DFT results

hafnium zirconium nitride (Hf4ZrN4) in #87, -0.5% biaxial strain in the (001) plane
functional: r²SCAN
remark: doubtful: the average over energy may be far from the value at the Fermi level itself, and can even change the other way
N(E) within ~0.2 eV of EF: 0.427 states/eV per atom

ordered Ga0.5Al0.5As0.75Sb0.25 in #160
functional: r²SCAN
hole effective mass mh* harmonically averaged over directions: 0.201 m_0
Voigt–Reuss–Hill shear modulus: 41.11 GPa
aggregate Young's modulus Y (VRH): 102.3 GPa
elastic tensor component C11: 126.8 GPa
elastic tensor component C12: 38.85 GPa

barium scandium aluminum oxide (BaScAlO4) in #74
functional: GGA-PBEsol
average electron effective mass: 0.59 m_0

In2Al4P3Sb3 in P3m1, -1% biaxial strain in the (0001) plane
functional: SG4
E_strained − E_unstrained: 1.911 meV per atom
mean biaxial stress (tension positive): -1.165 GPa